## amorphous In-Ga-Zn oxide (In:Ga:Zn = 1:3:2), O atom (bonded to 2 In and 1 Ga at 1.83 to 2.20 Å), defect-free, quenched sample 8
LAK on r2SCAN geometries results
remark: such values missed their lab check; a learned potential made the glass
quadrupole coupling C_Q of ¹⁷O: 3.17 MHz

## metal-ferroelectric-metal stack of (001)-oriented Pca2_1 Hf0.5Zr0.5O2 and Si-terminated CoSi2(001) at zero bias, 8 cation planes thick, ordered alloy, fluorite-type CoSi2 strained to fit the film, abrupt single-domain model, polarization counted from cubic fluorite, with 1/2 N added for each outermost cation at its top interface
PBEsol on r2SCAN+rVV10 geometries results
remark: not checked against measurements; the electrode is strained by up to 5.1%; such voltages were far off in lab checks, mostly with the wrong sign
built-in voltage (top electron barrier minus bottom, at zero displacement field): -0.34 V

## reaction Cu(hfac)(cod)(g) + Zn(C2H5)2(g) → Cu(s) + Zn(C2H5)(hfac)(g) + cod(g) + 1/2 C2H4(g) + 1/2 C2H6(g), cod: 1,5-cyclooctadiene, hfac: hexafluoroacetylacetonate
optB88-vdW//rev-vdW-DF2 results
remark: this method missed its lab check, putting depositions too far uphill
electronic reaction energy: -0.68 eV
reaction free energy with each gas at 1 bar (200 °C): -1.47 eV
reaction free energy with each gas at 1 bar (300 °C): -1.63 eV
reaction free energy with each gas at 1 bar (400 °C): -1.78 eV

## aniline adsorbed on α-cristobalite SiO2(101) with 4.9 NH2 per nm², molecular adsorption, coverage 0.61 nm⁻²
ωB97M-V//r2SCAN+rVV10 results
remark: not checked against measurements; the surface is metastable, as it has a lower form
adsorption energy (negative if bound): -0.75 eV

## HfZrO4 [Pc], W on Hf's site next to interstitial H, net spin 1 μB at charge -2 and 0 μB at charge -3, in a metastable form at charge -2
r2SCAN results
remark: such barriers missed their lab check, and real ones can be far lower
classical capture barrier from the configuration-coordinate curves (electron capture at charge -2): 0.05 eV
Marcus capture barrier (electron capture at charge -2): 0.04 eV

## gaseous Sc(NMe2)2(OH), name: bis(dimethylamido)(hydroxo)scandium
ωB97X-D3(BJ) results
Sc-N distance (center to ligand): 1.996 Å
Sc-O distance: 1.890 Å
N-Sc-N angle: 122 degrees
N-Sc-O angle: 119 degrees

## AbC AcB-stacked ZrSSe on PtSe2, with ZrSSe ordered S-Zr-Se from the bottom, registry given bottom first, anions in caps, strained to a shared lattice constant a
HSE06 on r2SCAN+rVV10 geometries results
remark: not checked against measurements
valence band maximum relative to the vacuum above (at Γ): -6.084 eV
share of the valence band maximum on layer 1 from the bottom: 99 %
share of the valence band maximum on layer 2 from the bottom: 1 %
conduction band minimum relative to the vacuum above (at M): -5.065 eV
share of the conduction band minimum on layer 1 from the bottom: 1 %
share of the conduction band minimum on layer 2 from the bottom: 99 %

## wurtzite AlN, oxygen–scandium complex (O_N–Sc_Al), charge 0, spin 1/2, about C1 symmetry, nucleus: O with 3 Al at 1.84 to 1.96 Å and 1 Sc at 2.14 Å, part of the defect, 2.14 Å from the atom with the most spin
HSE06 results
isotropic ¹⁷O hyperfine coupling a: -63.1 MHz
axial ¹⁷O hyperfine coupling b (A∥ = a + 2b): -7.25 MHz
quadrupole coupling eQVzz/h of ¹⁷O: 2.14 MHz
field-gradient asymmetry η: 0.66
net spin on the atom (in its Voronoi cell): 0.070 electrons
net s spin on the atom (in its PAW sphere): 0.007 electrons

## NH2/NH3-terminated GaN(0001) (3:1 ratio, one ligand on every top Ga), etch step *Ga + *NH2 + HF(g) + H2O(g) → *Ga-F + H2O(g) + NH3(g) (HF turning NH2 into NH3, with H2O as the proton's relay), surface area of 1.05 nm² per cell
RPBE//r2SCAN+rVV10 results
remark: not checked against measurements; the polar slab has an unscreened field
activation barrier (from an intermediate): 1.77 eV
transition-state energy (relative to the separated reactants): 1.15 eV
reverse barrier (from an intermediate): 0.73 eV

## gas-phase dissociative ionization e⁻ + RhCp(vtms) → RhCp⁺ + SiMe3(vinyl) + 2 e⁻, vtms: vinyltrimethylsilane
ωB97M-V//ωB97X-D3(BJ) results
remark: not checked against measurements
thermochemical threshold energy at 0 K: 8.67 eV

## hydroxylated m-HfO2(-111) (2.3 terminal OH nm⁻², 2.3 bridging OH nm⁻²), reaction O-H* + Cu(hfac)2 → O-Cu(hfac)* + Hhfac (first ligand exchange), A = 1.31 nm² per surface cell
RPBE//r2SCAN+rVV10 results
remark: not checked against measurements; a bond of the adsorbed molecule has already changed
adsorption energy before reaction (negative if bound): 0.83 eV

## CoSi2(111) without adsorbates, its outer trilayer consisting of one Co plane between two Si planes, surface Co atom (bonded to 7 Si, and to Cl of the adsorbate; 0.5 Å below the adsorbate-free surface's top heavy atom) beside reacted GaCl3 (split into Cl2Ga (on Co and Si) and Cl (on Co and Si)), at a coverage of 0.91/nm²
RPBE ΔSCF on r2SCAN+rVV10 geometries results
remark: its lab check passed, but had no case like this; its calibration, in a metal, may not carry over; other products may be lower
core-level Co 2p3/2 binding energy (from the Fermi level, calibrated to one measured line): 778.36 eV

## Ag [Fm-3m], Be on Ag's site
RPBE on r2SCAN geometries results
remark: not checked against measurements
solution energy (against bulk Be): 1.08 eV

## Sc impurity at the bcc Mo Σ7 (321)[-111] symmetric tilt GB, Mo substitutional site, 2.0 Å off the boundary plane, 1 solute/0.93 nm²
r2SCAN results
remark: this method missed its lab check
segregation energy from a substitutional site in bulk Mo (negative if bound): 0.06 eV

## cubic ZnS [No. 216], Na substituting for Zn at an intrinsic stacking fault (ISF) on (111), in the q = -1 charge state
HSE06 on r2SCAN geometries results
remark: not checked against measurements
segregation energy (on the site nearest the fault plane, negative if bound, from the side of the polar fault on which the guest's energy is lower): -0.029 eV

## Zn-doped wurtzite BeO with Zn on 25% of cation sites, no applied stress, one SQS realization with cell contents Be36Zn12O48, uniformly poled (one domain)
LDA results
remark: not checked against measurements
piezoelectric constant d33: 2.7 pm/V
piezoelectric constant d31: -1.4 pm/V
piezoelectric constant d15: -2.4 pm/V
piezoelectric constant d33,f of a clamped film (along c): 1.80 pm/V